PBEsol ΔSCF on HSE06 geometries run on pseudomorphic Al0.25Ga0.75N/GaN(0001), Ga atom (bonded to 3 N at 1.95 to 2.00 Å; 1.9 Å from the defect's centre; 6.1 Å into the GaN from the interface at the Ga face (0001) of GaN) at an N vacancy (charge 0; spin moment 1 μB; 6.2 Å into the GaN from the interface at the N face (000-1) of GaN) in a stack (remark: atoms' shifts narrowly missed their lab check; one small model of the interface; the alloy is an ordered stand-in) finished: initial-state part of the Ga 2p shift (relative to the same atom without the defect) = 0.36 eV, final-state (screening) part of the Ga 2p shift (relative to the same atom without the defect) = -0.58 eV